Calculated properties

* hexagonal lithium strontium phosphide (LiSrP) [P6$_{3}$/mmc, no. 194], (11$\bar{2}$0) surface plane, 4.3 Å thick layer: hybrid DFT (HSE06) electron affinity χ 1.85 eV
* (001)-oriented orthorhombic Ca$_{2}$PN$_{3}$ surface [Cmce, no. 64], 11.2 Å thick layer: DFT (PBEsol) electron affinity χ 1.60 eV
* (11$\bar{2}$0)-oriented trigonal Ga$_{2}$Al$_{2}$NP$_{3}$ surface [P3m1, no. 156], 3.7 Å thick layer: DFT (PBEsol) electron affinity χ 3.57 eV
* (110)-oriented tetragonal Pb$_{2}$Sn$_{2}$SSe$_{3}$ surface [P4mm, no. 99], 6.0 Å thick layer: sX-LDA electron affinity χ 3.22 eV
* monoclinic magnesium beryllium sulfide (MgBe$_{2}$S$_{3}$) [Cc, no. 9], (010) surface plane, 5.5 Å thick layer: hybrid DFT (HSE06) electron affinity χ 2.61 eV
* monoclinic Sb$_{4}$STe$_{5}$ [Cm, no. 8], 2D sheet, layer number N = 1: rVV10 (remark: doubtful) electron affinity χ 4.48 eV
* (11$\bar{2}$0)-oriented rhombohedral SnGe$_{3}$S$_{2}$Se$_{2}$ surface [R3m, no. 160], 9.8 Å thick layer: DFT (r2SCAN) electron affinity χ 4.00 eV
* (100)-oriented tetragonal InAl$_{4}$PSb$_{4}$ surface [I$\bar{4}$, no. 82], 9.6 Å thick layer: HSEsol electron affinity χ 4.37 eV
* Ta2SnO6 [C2/m], (110) surface, 10.6 Å film: HISS+SOC electron affinity χ 4.10 eV
* GaAl2P3 [Cmc21], (010) surface, 10.0 Å film: hybrid DFT (HSE06) electron affinity χ 3.50 eV
* orthorhombic magnesium zinc selenide (MgZnSe$_{2}$) [Pna2$_{1}$, no. 33], (010) surface plane, 8.2 Å thick layer: DFT (PBEsol) electron affinity χ 3.62 eV
* PdLi$_{2}$I$_{6}$, two-dimensional crystal: TM electron affinity χ 5.30 eV
* WMoS4 [Pc], sheet, 2 layers: MS-PBEl electron affinity χ 3.91 eV
* monoclinic gallium aluminum phosphide (Ga$_{2}$AlP$_{3}$) [Cc, no. 9], (010) surface plane, 5.8 Å thick layer: hybrid DFT (HSE06) electron affinity χ 4.80 eV
* YVO3 [Pnma], (100) surface, 5.6 Å film: hybrid DFT (HSE06) electron affinity χ 2.35 eV
* (110)-oriented tetragonal magnesium boron nitride surface [P4/mmm, no. 123], 8.7 Å thick layer: DFT (PBEsol) electron affinity χ 3.31 eV
* (100)-oriented tetragonal Ca$_{2}$CuFeO$_{3}$S surface [P4/nmm, no. 129], 5.6 Å thick layer: hybrid DFT (HSE06) (remark: doubtful) electron affinity χ 2.93 eV
* P2S3 [Pmn21], sheet, 3 layers: DFT (r2SCAN) electron affinity χ 3.61 eV
* monoclinic barium scandium telluride (BaScTe$_{3}$) [C2/m, no. 12], (001) surface plane, 8.1 Å thick layer: TASK electron affinity χ 4.04 eV
* tetragonal cesium rhodium oxide (Cs$_{4}$RhO$_{4}$) [I4/m, no. 87], (100) surface plane, 12.9 Å thick layer: r2SCAN+D3(BJ) (remark: not the ground state) electron affinity χ 1.01 eV
* In$_{4}$P$_{3}$As, (11$\bar{2}$0) surface slab, ~10 Å slab cut parallel to {110} of the cubic parent structure, with Sb occupying the outermost As sites: HSEsol electron affinity χ 3.99 eV
* (311)-oriented cubic calcium fluoride surface [Fm$\bar{3}$m, no. 225], 9.8 Å thick layer: HISS electron affinity χ 1.10 eV
* (10$\bar{1}$1)-oriented trigonal RaAs$_{2}$O$_{6}$ surface [P$\bar{3}$1m, no. 162], 13.9 Å thick layer: hybrid DFT (HSE06) electron affinity χ 2.70 eV
* rhombohedral cesium lithium bismuth bromide (CsLi$_{2}$BiBr$_{6}$) [R$\bar{3}$, no. 148], (11$\bar{2}$0) surface plane, 6.9 Å thick layer: DFT (PBEsol) electron affinity χ 3.69 eV
* rhombohedral strontium platinum oxide (SrPtO$_{3}$) [R$\bar{3}$, no. 148], (11$\bar{2}$0) surface plane, 11.1 Å thick layer: DFT (r2SCAN) electron affinity χ 3.80 eV
* monoclinic Sb$_{3}$AsSe$_{6}$ [P2$_{1}$/m, no. 11], 2D sheet, 2-layer: HSE06+D3 electron affinity χ 4.40 eV
* (001)-oriented orthorhombic KTlCdSnTe$_{4}$ surface [I222, no. 23], 12.7 Å thick layer: DFT (r2SCAN) electron affinity χ 4.22 eV
* monoclinic barium scandium copper telluride (BaScCuTe$_{3}$) [P2$_{1}$/m, no. 11], (001) surface plane, 9.2 Å thick layer: HISS+SOC electron affinity χ 3.57 eV
* In$_{2}$TeS, 2D sheet: rev-vdW-DF2 (remark: doubtful) electron affinity χ 4.97 eV
* (11$\bar{2}$0)-oriented rhombohedral lithium azide surface [R$\bar{3}$m, no. 166], 8.1 Å thick layer: hybrid DFT (HSE06) electron affinity χ 1.68 eV
* stibnite Sb2S3 [Pnma], sheet, 1 layer: DFT (LDA) electron affinity χ 4.48 eV
* monoclinic magnesium cadmium telluride (MgCdTe$_{2}$) [Cm, no. 8], (010) surface plane, 4.6 Å thick layer: DFT (r2SCAN) electron affinity χ 3.07 eV